Simulation summary

Formula; Symmetry; Theory; Remark; ΔEf [eV/atom]
NaRbSe; P4/nmm, tetragonal; PBEsol+D3(BJ); doubtful: it includes the strain energy of another functional's geometry; -1.13
N₈TiV₃Zr₂; Cm, monoclinic; PET-OMat-S (machine-learned potential); -; -1.24
TiCoNi2Si2; P21/m; DFT-PBEsol; -; -0.73
Au₂MgRb₂Te₄Zn; C222, orthorhombic; PBEsol+D3; doubtful: it includes the strain energy of another functional's geometry; -0.57
cadmium germanium nitride (CdGeN₂); Pna2₁, orthorhombic; DFT-HSE06; -; 0.00
Ag₈Al; I4/mmm, tetragonal; SG4; doubtful: it includes the strain energy of another functional's geometry; -0.04
V10Ge7; P-31m; MACE-MPA-0 (machine-learned potential); -; -0.30
AgBaBiSe₃; P2₁/m, monoclinic; SCAN+rVV10; doubtful: it includes the strain energy of another functional's geometry; -0.95
Fe₄Pd₄Rh; I4/mmm, tetragonal; DFT-HSE06; doubtful: it includes the strain energy of another functional's geometry; -0.30
Hf₃MnSc₃Se₂; P-62m, hexagonal; r²SCAN+rVV10; -; -0.73
Hf₂S₅SeTi; Cm, monoclinic; rVV10; -; -1.54
As₄BiLa₆Sb; C2, monoclinic; DFT-PBEsol; -; -1.39
O₆Sc₃Y; Pmn2₁, orthorhombic; mBEEF; doubtful: it includes the strain energy of another functional's geometry; -3.66
La₂PtSn₂; C2/m, monoclinic; BEEF-vdW; doubtful: it includes the strain energy of another functional's geometry; -0.91
Bi₂FeSc₃Ti₃; P-62m, hexagonal; DFT-PBEsol; -; -0.41
B₃HfN₂Zr₅; Cm, monoclinic; PET-OMat-S (machine-learned potential); -; -0.99